First-principles data

Formula  Space group  Functional  Result
CsRbSm2S4  Pmma  r²SCAN  density 4.53 g/cm³
Ba₃V₆O₁₇(O₂)  P1  r²SCAN  density 3.95 g/cm³; energy above competing phases 39 meV/atom; cohesive energy 5.85 eV/atom